When Ti2TaNi in P4/mmm is calculated with r2SCAN+rVV10, the formation enthalpy is -0.17 eV per atom.
We ran DFT-r2SCAN on B7N5Sb2 in I-4m2 and found that its calculated E_gap is 0.00 eV.
We ran PBEsol+D3(BJ)-ATM on MgHfIrIn in No. 216 and found that its elastic modulus C44 is 115.2 GPa and its ν (Hill average) is 0.334.
We ran DFT-PBEsol on CdIn₄P₄Se in No. 160 and found that its min. optical phonon freq. at Γ (imag. as negative) is 31.56 cm^-1.
Experiment gives H2 (solid, P63/mmc) an optical gap of 11.1 eV (solid hydrogen, absorption edge, approximate). When H in No. 205 is calculated with SCAN+rVV10 (remark: doubtful: the pseudopotential, basis or grid may have caused an error), the calculated E_gap is 9.72 eV.
When Ba₂Ag in No. 140 is calculated with vdW-DF3-opt1 (remark: without LO-TO splitting), the highest optical phonon frequency at Γ is 86 cm^-1.
When Ag₅H₄F in No. 166 (on the lattice of Na5H4F) is calculated with DFT-r2SCAN, the calculated smallest valence-to-conduction band gap at the same k-point is 0.825 eV.
When LaBiAl2O6 in Imm2 is calculated with DFT-PBEsol (remark: doubtful: this method may have relaxed the cell to another structure than the given one), the harmonic mean of the directional hole effective masses is 2.153 m0.
When Nb₂W₃Mo₄ in No. 164 (-1% biaxial strain in the (0001) plane) is calculated with DFT-HSE06, the calculated E_gap is 0.00 eV.
We ran DFT-r2SCAN on MgSc₂SiO₆ in No. 148 (remark: without LO-TO splitting) and found that its highest optical phonon frequency at Γ is 763 cm^-1.
We ran r2SCAN+D4 on GaSiO₃ in No. 162 and found that its min. optical phonon freq. at Γ (imag. as negative) is 190.8 cm^-1, its average high-frequency dielectric constant is 3.293, its static refractive index n(0) averaged over directions is 1.815 and its double refraction (n_e − n_o) is 0.062.
We ran PET-OMat-S (machine-learned potential) on TaV₂Ru₃Co₃Pt₃ in No. 2 and found that its polycrystalline shear modulus in the Voigt-Reuss-Hill approximation is 147.9 GPa, its E_VRH is 366.9 GPa, its maximum zone-centre vibrational frequency of the computational cell is 254.0 cm^-1, its VRuCoPt–TaRuCoPt mixing energy (Pmmm endmembers as reference) is 12.79 meV per atom, its ν (Hill average) is 0.240 and its longitudinal acoustic velocity (polycrystalline average) is 5.604 km s⁻¹.
When TiMoN in P31m is calculated with DFT-PBEsol, the formation enthalpy is -1.07 eV per atom.
We ran DFT-HSE06 on YCu₂Ga₂ in No. 139 and found that its formation enthalpy is -0.45 eV per atom.
When In2AlGaB2N6 in P1 is calculated with PET-OMat-S (machine-learned potential), the volume is 11.5 Å^3/atom.
When Sn₂Ge₂SSe₃ in No. 6 (+3% biaxial strain in the (001) plane, other dimensions held) is calculated with rVV10, the min. optical phonon freq. at Γ (imag. as negative) is 24.30 cm^-1.